Calculated properties

When SrBeSbH [P3m1, no. 156] is calculated with DFT (r2SCAN), the a is 4.238 angstrom and the lattice parameter c is 4.930 angstrom.
We ran DFT (r2SCAN) on mercury-site gallium (Ga_Hg) in Cd3HgS4 [Pm, no. 6] (1 in every 4 substituted) and found that its a is 6.772 angstrom, its unit-cell parameter b is 4.178 angstrom, its lattice parameter c is 7.187 angstrom, its ⟨d⟩ from the doped site to its 4 NNs is 2.320 angstrom and its change in cell volume per atom is -0.525 %.